First-principles data

| compound | symmetry | case | functional | remark | result | lab value |
|---|---|---|---|---|---|---|
| MnBi2Te4 | P-1, No. 2 | Bi-site Sn (6-fold site), substitution level 1/8 | PBEsol | not the ground state | lattice constant a 4.257 Å; lattice constant b 7.283 Å; lattice constant c 14.46 Å; mean distance from the doped site to its 6 nearest neighbours 3.098 Å; change in volume per atom -1.365 % | - |
| Ca5Cu2Cd | Fmmm, No. 69 | Ca-site La (9-fold site), substitution level 1/20 | r2SCAN | - | lattice constant a 11.20 Å; lattice constant b 11.17 Å; lattice constant c 14.74 Å; mean distance from the doped site to its 9 nearest neighbours 3.413 Å; change in volume per atom 0.389 % | - |
| RuBi2O6 | C2/m, No. 12 | Bi-site Se (8-fold site), substitution level 1/8 | r2SCAN | - | lattice constant a 16.09 Å; lattice constant b 3.759 Å; lattice constant c 8.242 Å; mean distance from the doped site to its 8 nearest neighbours 2.562 Å; change in volume per atom 3.154 % | - |
| RbNaPb2As2 | P3m1, No. 156 | - | r2SCAN | - | lattice constant a 4.294 Å; lattice constant c 12.04 Å | - |
| Al2TeSe4 | I4/m, No. 87 | - | HSE06 | - | lattice constant a 7.691 Å; lattice constant c 6.368 Å; density 4.386 g/cm³; mean distance to the nearest neighbour 2.467 Å; shortest distance between two atoms 2.409 Å | - |
| Nb6Mo5Ge | Immm, No. 71 | - | r2SCAN | - | lattice constant a 4.538 Å; lattice constant b 6.470 Å; lattice constant c 13.64 Å; density 9.206 g/cm³; mean distance to the nearest neighbour 2.761 Å; shortest distance between two atoms 2.753 Å | - |
| Ta2W4Mo | Cm, No. 8 | - | r2SCAN | - | lattice constant a 18.35 Å; lattice constant b 4.517 Å; lattice constant c 2.777 Å | - |
| W6IrAl | Pm-3, No. 200 | Al-site Sn, substitution level 1/4 | r2SCAN | - | lattice constant a 5.006 Å; mean distance from the doped site to its 12 nearest neighbours 2.855 Å; change in volume per atom 1.008 % | - |
| Y2Zn5Si | P21/m | - | r2SCAN | - | lattice constant a 4.239 Å; lattice constant b 8.700 Å; lattice constant c 8.112 Å | - |
| UCu2Ge2 | I4/mmm, No. 139 | - | PBEsol | - | lattice constant a 3.970 Å; lattice constant c 10.29 Å | a = 4.058, c = 10.207 Å (ThCr2Si2 type) |
| chalcopyrite MgSiP2 | - | Mg-site Cu, substitution level 1/16 | r2SCAN | - | lattice constant a 5.702 Å; lattice constant c 10.17 Å; mean distance from the doped site to its 4 nearest neighbours 2.363 Å; change in volume per atom -0.923 % | - |
| ScBi4SbTe9 | Cm, No. 8 | Bi-site Ge (site 3 of 4), substitution level 1/12 | r2SCAN+D3(BJ) | - | lattice constant a 20.90 Å; lattice constant b 4.292 Å; lattice constant c 14.40 Å; mean distance from the doped site to its 6 nearest neighbours 3.053 Å; change in volume per atom -1.602 % | - |